Computed values

Eu2PI2 (space group P-3m1) / r²SCAN+U / E(trivalent) − E(divalent) 0.37 eV per ion / volume contraction on going from the divalent to the trivalent state 11.0 %
hexagonal EuPtSi (space group P-6m2) / r²SCAN+U / E(trivalent) − E(divalent) 0.38 eV per ion / volume contraction on going from the divalent to the trivalent state 8.1 %
tetragonal Eu<sub>2</sub>Pd<sub>3</sub>AuGa<sub>4</sub> (space group P-4m2) / r²SCAN+U / E(trivalent) − E(divalent) 0.70 eV per ion / volume contraction on going from the divalent to the trivalent state 6.1 %
Eu2NiRh (space group Amm2) / r²SCAN+U / E(trivalent) − E(divalent) 0.35 eV per ion / volume contraction on going from the divalent to the trivalent state 14.9 %